ZnO, Na–Cu defect pair (NaZn–CuZn), charge 0, spin 1, about Cs symmetry, nucleus: Na with 4 O at 2.17 to 2.25 Å, part of the defect, 3.17 Å from the atom with the most spin | DFT-HSE06 (remark: the isotropic part lacks core polarization) | ²³Na isotropic hyperfine coupling constant: -0.79 MHz | anisotropic ²³Na hyperfine constant b (A∥ = a + 2b): 0.72 MHz
MgO, Na–Na defect pair (NaMg–NaMg), charge 0, spin 1, about D2h symmetry, nucleus: Na with 6 O at 2.20 to 2.30 Å, part of the defect, 2.3 Å from the atom with the most spin, mean of 2 alike | DD-PBE0 on HSE06 geometries (remark: HSE06, which gave the structure, may spread the hole too far; the isotropic part lacks core polarization) | ²³Na isotropic hyperfine coupling constant: -4.58 MHz | anisotropic ²³Na hyperfine constant b (A∥ = a + 2b): -1.67 MHz